DFT results

monoclinic Ba₄Ga₂O₇ (space group P2₁/c), Ba interstitial, growth conditions giving the lowest defect formation energy by r²SCAN with HSE06 band edges (remark: further charges may be stable) → formation energy E_f of the defect with charge +2 for a Fermi level at the top of the valence band -3.64 eV, formation energy E_f of the defect with charge 0 for a Fermi level at the top of the valence band 4.32 eV